Crystal  Space group  Theory  Minimum distance from Mn to its nearest neighbors [Å]  Longest Mn bond length in the first coordination shell [Å]
BiMn2VO7  Cm, monoclinic  GGA-PBE  1.896  2.166
CdMnTe2  Cm, monoclinic  GGA-PBEsol  2.669  2.700
MnBi2Se4  C2/m, monoclinic  GGA-PBEsol  2.535  2.729